Calculated properties

ωB97M-V//r2SCAN+rVV10 predicts that the etch step (*Si)2(*SiF)GeF + HF(g) → (*Si)(*SiF)GeF2 + *SiH (HF breaking the Ge-Si back bond) on Si0.5Ge0.5(100)-(2×1), with one F on each dimer atom (at a site where one Ge atom starts bonded to F at 1.74, Si at 2.40, Si at 2.41, Si at 2.46 Å, 1.22 nm² cell) (remark: r2SCAN+rVV10 missed its lab check on barriers; one random arrangement of the alloy) has an activation barrier (from the adsorbed state) of 2.05 eV, a transition-state energy (relative to the separated reactants) of 1.48 eV and a reverse barrier of 1.47 eV.

BEEF-vdW on rescaled rev-vdW-DF2 geometries predicts that substitutional Mo on the Si site 3.1 Å below the Ni-terminated δ-Ni2Si(100) surface (axes b < a < c) (remark: the same calculation in rev-vdW-DF2 missed its lab check on pure metals; the clean slab may be magnetic) has a substitution energy (Mo taken from solid Mo, Si returned to solid Si) of 2.81 eV.

RPBE predicts that a single Ta adatom on bare Ti-terminated TiN(111) (remark: the same calculation in r2SCAN+rVV10 missed its lab check on barriers; the program warned about an electronic state; the slab's magnetism may be an artefact) has a hopping diffusion barrier in the easiest direction of 0.211 eV.

r2SCAN+rVV10 gives one Ta atom on a free-standing trigonal-prismatic (1H) WSe2 monolayer missing one Se atom from its upper face (where it lands from below) (remark: this method missed its lab check) a height above the sheet's mid-plane of -3.59 Å.

r2SCAN gives orthorhombic Al3 Zr2 [Fdd2] (r2SCAN structure, axes c < a < b) a ballistic conductance per area (across the (001) plane) of 0.480 ×10¹⁵ S/m², a ballistic conductance per area (across the (100) plane) of 0.357 ×10¹⁵ S/m², a ballistic conductance per area (across the (010) plane) of 0.302 ×10¹⁵ S/m², a ballistic conductance per area (across the (110) plane) of 0.335 ×10¹⁵ S/m², a ballistic conductance per area (across the (101) plane) of 0.442 ×10¹⁵ S/m² and a ballistic conductance per area (across the (011) plane) of 0.457 ×10¹⁵ S/m².

r2SCAN gives the interstitial-interstitial H–O complex in cubic copper [Fm-3m] (108-site supercell) (remark: not checked against measurements; only an order of magnitude, with no vibrational entropy) a log10 of the equilibrium pairing constant (the pairs' concentration over the product of the lone atoms', all per host atom, in dilute solution at 100 °C) of 1.9 and a log10 of the equilibrium pairing constant (the pairs' concentration over the product of the lone atoms', all per host atom, in dilute solution at 400 °C) of 1.7.

PBEsol predicts that cubic Be1 Cu1 [Pm-3m] (r2SCAN structure) has a ballistic conductance per area (across the (001) plane) of 1.14 ×10¹⁵ S/m², a ballistic conductance per area (across the (110) plane) of 1.16 ×10¹⁵ S/m² and a ballistic conductance per area (across the (111) plane) of 1.22 ×10¹⁵ S/m².

r2SCAN+rVV10 + transition-state theory with a kT/h prefactor gives Si DB with Si_2O backbonding near the SiO2/Si(001) interface (1.2 Å into the Si from interface 1, total charge 0, reaction: Si-H + H2O → Si-OH + H2) (remark: one path at one site in one model; not checked against measurements) a log10 of the zero-point-corrected forward rate per second (at 125 °C) of -1.3 and a log10 of the zero-point-corrected forward rate per second (at 400 °C) of 4.8.

ωB97X-D3(BJ) predicts that gaseous BBr2(SH) (name: dibromo(sulfanyl)borane) has a B-Br distance (center to ligand) of 1.904 Å, a B-S distance of 1.777 Å, a Br-B-Br angle of 120 degrees, a smallest Br-B-S angle of 118 degrees and a largest Br-B-S angle of 123 degrees.

r2SCAN gives an O atom (bonded to 2 In, 1 Ga and 1 Zn; 3.50 Å from the defect) at interstitial H (charge -1; as a hydroxyl; nearest metals In at 2.5 Å, Zn at 2.6 Å, In at 2.7 Å, In at 2.7 Å and In at 3.0 Å) in amorphous In-Ga-Zn oxide (In:Ga:Zn = 4:1:1) (remark: not checked against measurements; a learned potential made the glass; it may ionize in a larger cell; metals trap two of the electrons, and in HSE06 such forms are almost never as stable as charge +1; without the cell's charged background, about 0.2 eV higher per unit of positive charge; with the core hole its sign may differ) an initial-state O 1s binding-energy shift (relative to its element's mean in the defect-free film) of 0.07 eV and an initial-state O 1s binding-energy shift (relative to the same atom without the defect) of -0.28 eV.

transition-state theory on ωB97M(2)//PBE0-D3(BJ) gives the gas-phase reaction Zr(NHtBu)(OMe)3 → Zr(NH2)(OMe)3 + Me2C=CH2 (remark: not checked against measurements) a log10 of the high-pressure rate constant in s⁻¹ (200 °C) of -18.8, a log10 of the high-pressure rate constant in s⁻¹ (300 °C) of -13.1 and a log10 of the high-pressure rate constant in s⁻¹ (400 °C) of -9.1.

r2SCAN + a Boltzmann size-effect model predicts that orthorhombic lutetium monosilicide [Cmcm] ((011) top surface, current in that plane and perpendicular to [100], single crystal with fully diffuse surfaces) (remark: not checked against measurements; its bulk resistivity comes from a calculation that missed its lab check) has a thin-film resistivity at 295 K (5 nm thick) of 75.0 μΩ cm, a thin-film resistivity at 295 K (10 nm thick) of 51.2 μΩ cm and a thin-film resistivity at 295 K (20 nm thick) of 39.3 μΩ cm.

rev-vdW-DF2 gives an atomic fluorine overlayer on the Ni/Si-terminated (010) surface of NiSi (b < a < c setting) (1.16 nm² cell) (remark: at best metastable in rev-vdW-DF2; lies above a mixture of thinner and denser layers in rev-vdW-DF2) a work function (7.8 per nm²) of 6.41 eV, a mean Bader charge per adsorbate (7.8 per nm²) of -0.84 e, a work function (8.7 per nm²) of 6.30 eV and a mean Bader charge per adsorbate (8.7 per nm²) of -0.84 e.

HSE06 gives Si_Ga near the a-Al2O3/a-InGa3Zn2O8 interface (2.0 Å into the amorphous InGa3Zn2O8 from interface 1) (remark: one site in one model; shallow levels aren't counted) a stable charge across the gap of amorphous InGa3Zn2O8 of 1 e.

RPBE ΔSCF on r2SCAN+rVV10 geometries predicts that a surface Ir atom (bonded to 9 Ir, and to C of the adsorbate; 1.1 Å below the adsorbate-free surface's top heavy atom) beside intact adsorbed acetylacetone (enol) on Ir(111), with a quarter layer of O in fcc hollows (2×2) (coverage 0.98 per nm²) (remark: its lab check passed, but had no case like this; a bond of the surface opens) has a core-level Ir 4f7/2 binding energy (from the Fermi level, calibrated to one measured line) of 60.44 eV and a core-level Ir 4f7/2 binding-energy shift (relative to the substrate's own line) of -0.36 eV.

PBEsol predicts that zinc-doped Hf0.5Zr0.5O2, monoclinic P21/c polymorph, 3.12% cation-site substitution, 1.56% of O sites vacant as compensation (clamped to the polar phase's (111) plane at 0% biaxial strain, in its own lowest orientation, one quasi-random Zr16Hf15ZnO63 cell) (remark: not checked against measurements; the monoclinic phase is strongly distorted) has a shortest edge of the pseudocubic cell of 5.066 Å, a middle edge of the pseudocubic cell of 5.171 Å and a longest edge of the pseudocubic cell of 5.385 Å.

PBEsol on r2SCAN+rVV10 geometries predicts that (Al, Nb) co-doped SrTiO3 perovskite (1 Al and 1 Nb on Ti sites per 8 f.u.) (lowest arrangement found, stress-free, space group Pm, pseudocubic axes a ≤ b ≤ c) (remark: not checked against measurements) has a mean Born effective charge of Nb along a of 8.17 e, a mean Born effective charge of Nb along b of 8.18 e, a mean Born effective charge of Nb along c of 6.26 e, a mean Born effective charge of Al along a of 4.08 e, a mean Born effective charge of Al along b of 4.08 e and a mean Born effective charge of Al along c of 4.06 e.

r2SCAN-D4//ωB97X-D3(BJ) gives gas-phase negative ion formation via e⁻ + BF(OH) → B(OH) + F⁻ (remark: not checked against measurements) a thermochemical threshold energy at 0 K of 2.15 eV.

r2SCAN+rVV10 predicts that wurtzite AlN with Y on 16.7% of the cation sites, with the dopants filling adjacent basal planes in turn (stress-free, Al40Y8N48 cell) has a static permittivity perpendicular to c (at fixed strain) of 9.61 and a static permittivity along c (at fixed strain) of 10.10.

r2SCAN+rVV10 predicts that the reaction Hf-O + CH3OH → Hf-OCH3 + H-O of one molecule with one Hf-O bond in non-crystalline HfO2 (at one 2.2 Å bond picked as typical, with the attacked Hf bonded to 8 O, and the leaving O to 3 Hf at angles of 103° and 144° to the bond) (remark: barely checked against measurements; a learned potential made the glass; other bonds change too; probably about 0.2 eV too low, to judge by coupled cluster on molecules; the search is unsure in glasses with a metal; includes the molecule's move from another atom, where it may react more easily; the attacked bond doesn't fully break) has an activation barrier (from the molecule's lowest state beside the bond) of 2.06 eV.

ωB97M-V/SMD//B3LYP-D4 predicts that the aqueous cleavage of the Ge-O bond of Ge(OH)3-OSi(OH)3 (a cluster model of SiGe's oxide) by H2O2 (keeping its O-O bond) (3 further explicit waters, etchant at 1 mol/L, associative path) (remark: this method missed its lab check; the change with temperature is unreliable) has a Gibbs energy barrier at 80 °C (largest rise from the reactants or any minimum reached first) of 63.3 kJ/mol and a log10 of the Eyring rate per bond in s⁻¹ (80 °C, 1 mol/L of etchant) of 3.5.

ωB97M-V//ωB97X-D3(BJ) gives gaseous WOBr4 (name: tetrabromooxotungsten) a change in the cation's energy on relaxing from the neutral's geometry (the cation is rearranged) of -0.77 eV and a change in the anion's energy on relaxing from the neutral's geometry of -0.19 eV.

r2SCAN + harmonic transition-state theory gives O_i migration in cubic wolfram [Im-3m] (under 1 bar each of H2O and H2, as if the solution stayed dilute and no compound formed) (remark: this method missed its lab check on diffusivities) a log10 of the permeability in atoms/(m s) (100 °C) of -24.9, a log10 of the permeability in atoms/(m s) (400 °C) of -4.8 and a log10 of the permeability in atoms/(m s) (800 °C) of 4.7.

RPBE//r2SCAN+rVV10 predicts that the reaction Si* + F* + HBr(g) → SiBr* + HF(g) at a top Si atom (originally bonded to 3 O and 1 F) on amorphous SiO2 with 4.1×10¹⁴ F atoms/cm² (1.45 nm² cell) (remark: not checked against measurements; one patch of a glass that a learned potential made) has a reaction energy of the ligand's uptake of 0.60 eV.